Calculations on hcp Nb [P63/mmc] with SevenNet-0 (machine-learned potential) yield a lowest optical-branch frequency at the BZ center (negative for an imaginary mode) of 58.40 cm-1.
With SevenNet-l3i5 (machine-learned potential), we obtain for LiBaAs [P-6m2] (-1.2% biaxial strain in the (0001) plane) a lowest optical-branch frequency at the BZ center (negative for an imaginary mode) of 63.27 cm-1.
With PET-OMAD-S (machine-learned potential), we obtain for trigonal Al$_3$AsSb$_2$ [P3m1, no. 156] ((10$\bar{1}$0)-plane biaxial strain: -1%) a lowest optical-branch frequency at the BZ center (negative for an imaginary mode) of 42.67 cm-1.
With LDA, we obtain for tetragonal Hg$_3$S$_2$Se [I$\bar{4}$m2, no. 119] a lowest optical-branch frequency at the BZ center (negative for an imaginary mode) of 20.79 cm-1.
Calculations on SiH [P-3m1] (-2% biaxial strain in the (0001) plane) with rev-vdW-DF2 yield a lowest optical-branch frequency at the BZ center (negative for an imaginary mode) of 398.5 cm-1.
Calculations on tetragonal Ca$_2$SnTiO$_6$ (calcium tin titanium oxide) [P4/mmm, no. 123] with SevenNet-l3i5 (machine-learned potential) yield a lowest optical-branch frequency at the BZ center (negative for an imaginary mode) of -170.5 cm-1.
With SevenNet-l3i5 (machine-learned potential), we obtain for cubic barium titanate a lowest optical-branch frequency at the BZ center (negative for an imaginary mode) of -236.0 cm-1.
With PBEsol, we obtain for orthorhombic BaSnTi$_2$O$_6$ (barium tin titanium oxide) [Amm2, no. 38] a lowest optical-branch frequency at the BZ center (negative for an imaginary mode) of 67.35 cm-1.
Calculations on marcasite FeS2 [Pnnm] (+2% biaxial strain in the (001) plane, other dimensions held) with PBE yield a lowest optical-branch frequency at the BZ center (negative for an imaginary mode) of 193.9 cm-1.
With PBEsol, we obtain for rhombohedral GaAlAsSb [R3m, no. 160] (applied [1$\bar{1}$00]–[11$\bar{2}$0] shear of +4.5%) a lowest optical-branch frequency at the BZ center (negative for an imaginary mode) of 50.46 cm-1.
With SevenNet-l3i5 (machine-learned potential), we obtain for tetragonal Ca$_2$CdZnO$_4$ (calcium cadmium zinc oxide) [P4/mmm, no. 123] a lowest optical-branch frequency at the BZ center (negative for an imaginary mode) of -180.0 cm-1.
With PET-OMAD-S (machine-learned potential), we obtain for TaVN2 [P-6m2] (-1% biaxial strain in the (0001) plane) a lowest optical-branch frequency at the BZ center (negative for an imaginary mode) of 217.1 cm-1.